DFT results

crystal  method  remark  calculated Eg,ins [eV]
Al0.9Zn0.1O1.45/GaN heterojunction  dielectric-dependent PBE0  a learned potential made the glass  6.82
Al0.7Zr0.3O1.65/GaN heterojunction  dielectric-dependent PBE0  a learned potential made the glass  6.87
Si0.9Dy0.1O1.95/4H-SiC heterojunction  dielectric-dependent PBE0  a learned potential made the glass; 4f levels left out  8.87
amorphous NbYO4 on 4H-SiC  dielectric-dependent PBE0  a learned potential made the glass  5.46
amorphous Sm0.7Zn0.3O1.35 on 4H-SiC  dielectric-dependent PBE0  a learned potential made the glass; 4f levels left out  4.78
Zn0.6B0.4O1.2/GaN heterojunction  dielectric-dependent PBE0  a learned potential made the glass  5.81
Al0.7Mg0.3O0.98N0.25/GaN heterojunction  dielectric-dependent PBE0  a learned potential made the glass  5.58
amorphous SnO2 on GaN  dielectric-dependent PBE0  a learned potential made the glass  2.89
amorphous Al0.6B0.4O0.6N0.6 on GaN  dielectric-dependent PBE0  a learned potential made the glass  5.67
Al0.5La0.5O0.91N0.39/GaN heterojunction  dielectric-dependent PBE0  a learned potential made the glass  4.23
P0.8Ga0.2O2.3/GaN heterojunction  dielectric-dependent PBE0  a learned potential made the glass  8.80
Hf2Tm2O7/GaN heterojunction  dielectric-dependent PBE0  a learned potential made the glass; 4f levels left out  6.10